{"compound": "wurtzite gallium mononitride", "space_group": "P6_3mc", "system": "interstitial Ir atom, charge 0, spin 1/2, about Cs symmetry, nucleus: Ga with 4 N at 1.91 to 1.96 Å, 4.28 Å from the atom with the most spin", "method": "DD-PBE0 on HSE06 geometries", "remark": "the isotropic part lacks core polarization", "A_iso(⁶⁹Ga) [MHz]": -10.8, "anisotropic part (A∥ − a_iso)/2 of the ⁶⁹Ga hyperfine interaction [MHz]": -0.44}